Calculated properties

crystal	symmetry	functional	Voigt–Reuss–Hill shear modulus [GPa]	VRH-averaged elastic modulus E [GPa]	C11 [GPa]	C12 [GPa]	C13 [GPa]	C33 [GPa]
trigonal MnFe<sub>2</sub>	P-3m1, trigonal	MACE-MPA-0 (machine-learned potential)	78.39	191.3	275.7	50.95	14.29	315.3